First-principles data

## trigonal Au3MgZn2 (space group P-3m1, no. 164)
PBEsol results
intraband plasma frequency ωp (E ∥ c): 7.150 eV
product of resistivity and electron mean free path, averaged over directions: 9.939 10⁻¹⁶ Ω m²
basal-plane ρλ: 9.213 10⁻¹⁶ Ω m²
product of resistivity and electron mean free path along the c direction: 11.80 10⁻¹⁶ Ω m²
mixing energy relative to AuZn and AuMg in the Pm-3m structure: -14.02 meV/atom
Hill-averaged Poisson ratio: 0.377

## trigonal CuRu2Sc3 (space group P-3m1, no. 164)
PBE results
intraband plasma frequency ωp (E ∥ c): 3.442 eV
product of resistivity and electron mean free path, averaged over directions: 18.76 10⁻¹⁶ Ω m²
basal-plane ρλ: 18.13 10⁻¹⁶ Ω m²
product of resistivity and electron mean free path along the c direction: 20.16 10⁻¹⁶ Ω m²
mixing energy relative to ScRu and ScCu in the Pm-3m structure: -58.19 meV/atom
Hill-averaged Poisson ratio: 0.311